DFT results

Within DFT-HSE06, a Mn substitutional on In (Mn_In) in bixbyite In2O3 (Ia-3, cubic) (charge 0, spin 2, on the In site with 6 O at a mean 2.19 Å, about C2 symmetry, nucleus: In with 6 O at 2.10 to 2.23 Å, 3.87 Å from the atom with the most spin, mean of 2 alike) (remark: the isotropic part lacks core polarization) is found to have an indium-115 isotropic HFC constant of 5.07 MHz and an axial hyperfine parameter b for indium-115 (with A∥ = a + 2b) of 0.39 MHz. A Cr substitutional on Ga (Cr_Ga) in Ga1 In1 O4 Zn1 (P2/m, monoclinic) (Ga and Zn ordered in rows, charge 0, spin 3/2, about Cs symmetry, nucleus: In with 6 O at 2.16 to 2.25 Å, 3.67 Å from the atom with the most spin) was studied in DD-PBE0 on HSE06 geometries (remark: the isotropic part lacks core polarization), where its indium-115 isotropic HFC constant equals 11.1 MHz and its axial hyperfine parameter b for indium-115 (with A∥ = a + 2b) equals 0.78 MHz.